Calculations on the 193Ir Mössbauer parameters of CuIrF6 (C2/c, no. 15) with DFT-r2SCAN yield a δIS (Ir, rel. to Ir metal) of -1.77 mm/s.
With r2SCAN+rVV10, we obtain for the 193Ir Mössbauer parameters of Pt2IrTe6 (C2/m, no. 12) a δIS (Ir, rel. to Ir metal) of -0.45 mm/s.